Computed values

formula  symmetry  theory  result  experiment
C14 Laves phase NbFe2  -  BEEF-vdW, with its ensemble's spread  energy of formation -0.09 eV/atom  formation enthalpy = -11.1 kcal/mol (298 K)
mercurous sulfate  P2/c, monoclinic  r²SCAN+rVV10, corrected for spin-orbit coupling  theoretical least direct gap 3.14 eV  -